DFT results

iridium diphosphide(010) [P2_1/c], 5.8 Å film; HISS; ionization energy: 5.84 eV